Computed values

| Formula | Case | Functional | Remark | QCC C_Q for In-115 [MHz] | Electric-field-gradient (EFG) asymmetry η |
|---|---|---|---|---|---|
| amorphous InGaZnO4 | In atom (neighbours O at 2.06, 2.09, 2.12 and 2.22 Å; H at 1.82 Å; nearest metal In at 3.20 Å; 1.82 Å from the defect) at an O vacancy holding two H (charge 0; as one H on metal and a hydroxyl; the missing O was bonded to 3 In; nearest metals In at 2.0 Å, In at 2.1 Å, In at 2.3 Å, Zn at 3.0 Å and Zn at 3.2 Å) | HSE06 on r2SCAN geometries | such values missed their lab check, which had only other elements; a learned potential made the glass; it may ionize in a larger cell; includes a lasting rearrangement of the glass | -103 | 0.67 |